Calculated properties

[DFT (r2SCAN)] silver tantalum oxide (AgTaO₃) (R3̄), (0001) surface plane: ionization potential = 5.57 eV
[r2SCAN+rVV10] Gd₂O₂Te (I4/mmm): density = 8.07 g/cm³, cohesive energy = 6.60 eV/atom
[DFT (PBEsol)] BaCuSi (P213), (100) surface: work function = 3.01 eV
[DFT (r2SCAN)] MnSc₃AlHf₂Nb₅O₂₄ (P1̄): calculated band gap = 1.59 eV
[DFT (r2SCAN)] magnesium palladium fluoride (Mg₂PdF₆) (P4₂/mnm): bulk modulus = 103 GPa
[DFT (r2SCAN)] magnesium zirconium nitride (Mg₂Zr₃N₅) (C2/m), (103̄) surface plane: surface energy = 1.36 J/m²
[BEEF-vdW, on RPBE's structures] Sc6Mg6ReAu11Sn12 (Pm), (100) surface: adsorption energy of H by BEEF-vdW = -0.10 eV, adsorption energy of S by BEEF-vdW = -1.16 eV, adsorption energy of H less that of S by BEEF-vdW = 1.07 eV
[DFT (r2SCAN)] iron aluminum boride (Fe₇AlB₆) (P1̄): bulk modulus = 230 GPa